Sr5Ca [Pmmn], (010) surface, 18.7 Å film by DFT-HSE06 => theoretical band gap 0.00 eV